Computed values

## NiPtCoFe (space group Pmmm), Zn incorporated on the Co sublattice (ZnCo), dopant: Zn, 12.5%
GGA-PBEsol results
cell length a: 3.597 Å
b-axis lattice constant: 3.621 Å
c: 3.681 Å
average distance from the dopant site to its 12 nearest neighbors: 2.605 Å
relative change in volume per atom: 0.669 %

## PdRuGe2 (space group P21), (100) surface, d_slab = 4.9 Å
GGA-PBE results
average nearest-neighbor distance: 2.500 Å
slab thickness between the outermost nuclei: 3.018 Å
minimum nearest-neighbour distance: 2.500 Å

## AlGa2In2As5 (space group R3m)
GGA-PBE results
atomic volume: 26 Å³ per atom

## SnGeCr2Te6, ultrathin sheet
PBE+U results
net spin moment: 0.6 μ_B/atom